DFT results

- SiO₂(101) surface (α-cristobalite) bearing 4.9 OH/nm² as single silanols, reaction O-Hf(C5H5)(NMe2)2* + H2 → O-HfH(C5H5)(NMe2)* + HNMe2 (co-reactant's ligand exchange; following O-H* + HfCp(NMe2)3 → O-Hf(C5H5)(NMe2)2* + HNMe2; the grafted Hf is bonded to one O of the surface), surface cell area 1.63 nm²: ωB97M-V//r²SCAN+rVV10 (remark: r2SCAN+rVV10 missed its lab check on barriers; a lower path may exist) activation barrier (from the adsorbed state) 1.14 eV, transition-state energy (relative to the separated reactants) 1.08 eV
- H/Si(110) at a coverage of one H on every top-layer Si atom, etch step (*Si)(*SiH)SiCl2 + HCl(g) → (*Si)SiCl3 + *SiH2 (HCl breaking the Si-Si chain bond; once the site has reacted with 1 HCl), 1.25 nm² supercell: HSE06-D3(BJ)//r²SCAN+rVV10 (remark: r2SCAN+rVV10 missed its lab check on barriers) activation barrier (from the adsorbed state) 1.75 eV, transition-state energy (relative to the separated reactants) 1.53 eV, reverse barrier 1.09 eV